| formula | space group | case | method | density of states within about 0.4 eV of the Fermi level [states/eV per atom] |
|---|---|---|---|---|
| hP12-WB2 | P63/mmc | C substituting for B (site 1 of 3), 1 in 32 | PBE | 0.288 |